Task: estimate the DFT (r2SCAN) result for Cs2Zn(N3)4 in Pca21.
Answer: electron density-of-states effective mass 5.1 m_0, Nc at 300 K 2.9e+20 cm^-3, gap to the next-higher conduction band 0.00 eV, hole density-of-states effective mass 23 m_0, effective density of states for holes at T = 300 K 2.8e+21 cm^-3 and valence-band separation Ev1 − Ev2 0.00 eV

Q: What does r²SCAN+rVV10 give for MnKRbS3 in P-1, #2?
A: The electron density-of-states effective mass is 2.8 m_0, the Nc at 300 K is 1.2e+20 cm^-3, the energy separation to the next conduction band of the same spin is 0.07 eV, the effective hole mass is 8.6 m_0, the hole density-of-states effective mass is 7.9 m_0 and the effective density of states for holes at T = 300 K is 5.6e+20 cm^-3.

Task: estimate the r²SCAN+rVV10 result for PuS2Cl2 in C2/m, #12.
Answer: electron density-of-states effective mass 25 m_0, Nc at 300 K 3.2e+21 cm^-3, energy separation to the next conduction band of the same spin 0.13 eV, effective hole mass 6.1 m_0, effective hole mass in the layer plane 12 m_0 and hole density-of-states effective mass 9.3 m_0

Q: What does r²SCAN+rVV10 give for C16H22N2O5 in P1, #1?
A: The electron density-of-states effective mass is 4.5 m_0, the Nc at 300 K is 2.4e+20 cm^-3, the gap to the next-higher conduction band is 0.82 eV, the effective hole mass is 9.5 m_0, the hole density-of-states effective mass is 7.0 m_0 and the effective density of states for holes at T = 300 K is 4.7e+20 cm^-3.

Q: What does DFT (r2SCAN) give for MnMgSe2 in R-3m, #166?
A: The electron density-of-states effective mass is 0.53 m_0, the Nc at 300 K is 9.7e+18 cm^-3, the energy separation to the next conduction band of the same spin is 0.00 eV, the effective hole mass is 0.90 m_0, the hole density-of-states effective mass is 3.4 m_0 and the effective density of states for holes at T = 300 K is 1.6e+20 cm^-3.

Task: estimate the DFT (r2SCAN) result for K6ZnO4 in P63mc.
Answer: electron density-of-states effective mass 0.49 m_0, Nc at 300 K 8.6e+18 cm^-3, gap to the next-higher conduction band 1.67 eV, effective hole mass 34 m_0, hole density-of-states effective mass 26 m_0 and effective density of states for holes at T = 300 K 3.3e+21 cm^-3

Task: estimate the r²SCAN+U result for CoNb3P6O24 in P1, #1.
Answer: electron density-of-states effective mass 10 m_0, Nc at 300 K 8.2e+20 cm^-3, energy separation to the next conduction band of the same spin 0.10 eV, separation between the spin-up and spin-down conduction band minima 1.49 eV, effective hole mass 15 m_0 and hole density-of-states effective mass 13 m_0

Q: What does DFT (r2SCAN) give for Ag5VS4F2 in Amm2?
A: The electron density-of-states effective mass is 0.93 m_0, the Nc at 300 K is 2.2e+19 cm^-3, the gap to the next-higher conduction band is 0.22 eV, the effective hole mass is 0.93 m_0, the hole density-of-states effective mass is 3.4 m_0 and the effective density of states for holes at T = 300 K is 1.5e+20 cm^-3.

Task: estimate the DFT (r2SCAN) result for InLi3F6 in P21/c, #14.
Answer: electron density-of-states effective mass 0.74 m_0, Nc at 300 K 1.6e+19 cm^-3, gap to the next-higher conduction band 1.36 eV, effective hole mass 8.5 m_0, hole density-of-states effective mass 17 m_0 and effective density of states for holes at T = 300 K 1.8e+21 cm^-3

Task: estimate the r²SCAN+rVV10 result for MoWTe2Se2 in P3m1, #156.
Answer: electron density-of-states effective mass 2.0 m_0, Nc at 300 K 7.3e+19 cm^-3, gap to the next-higher conduction band 0.25 eV, effective hole mass 1.2 m_0, hole density-of-states effective mass 1.6 m_0 and effective density of states for holes at T = 300 K 5.1e+19 cm^-3

Q: What does r²SCAN+rVV10 give for C24H16Cd2N14O6 in P-1, #2?
A: The electron density-of-states effective mass is 11 m_0, the Nc at 300 K is 9.7e+20 cm^-3, the gap to the next-higher conduction band is 0.01 eV, the effective hole mass is 2.3 m_0, the hole density-of-states effective mass is 5.0 m_0 and the effective density of states for holes at T = 300 K is 2.8e+20 cm^-3.

Q: What does r²SCAN+rVV10 give for K4GeBr6 in P4/mnc, #128?
A: The electron density-of-states effective mass is 8.4 m_0, the Nc at 300 K is 6.1e+20 cm^-3, the gap to the next-higher conduction band is 0.00 eV, the effective hole mass is 0.94 m_0, the hole density-of-states effective mass is 5.3 m_0 and the effective density of states for holes at T = 300 K is 3.1e+20 cm^-3.

Q: What does r²SCAN+rVV10 give for Ba2PoO in P4/nmm, #129?
A: The electron density-of-states effective mass is 0.41 m_0, the Nc at 300 K is 6.7e+18 cm^-3, the gap to the next-higher conduction band is 0.63 eV, the effective hole mass is 0.87 m_0, the hole density-of-states effective mass is 2.0 m_0 and the effective density of states for holes at T = 300 K is 6.9e+19 cm^-3.

Task: estimate the r²SCAN+rVV10 result for BiCa4AsI2 in P2/m, #10.
Answer: electron density-of-states effective mass 0.71 m_0, Nc at 300 K 1.5e+19 cm^-3, gap to the next-higher conduction band 0.05 eV, effective hole mass 0.69 m_0, hole density-of-states effective mass 1.3 m_0 and effective density of states for holes at T = 300 K 3.6e+19 cm^-3

Q: What does r²SCAN+rVV10 give for rhodium pentafluoride (RhF5) in C2/c, #15?
A: The electron density-of-states effective mass is 27 m_0, the Nc at 300 K is 3.5e+21 cm^-3, the energy separation to the next conduction band of the same spin is 0.00 eV, the effective hole mass is 9.0 m_0, the hole density-of-states effective mass is 12 m_0 and the effective density of states for holes at T = 300 K is 1.1e+21 cm^-3.

Q: What does DFT (r2SCAN) give for HgAcH2F8 in P-1, #2?
A: The electron density-of-states effective mass is 16 m_0, the Nc at 300 K is 1.6e+21 cm^-3, the energy separation to the next conduction band of the same spin is 3.57 eV, the effective hole mass is 8.4 m_0, the hole density-of-states effective mass is 9.2 m_0 and the effective density of states for holes at T = 300 K is 7e+20 cm^-3.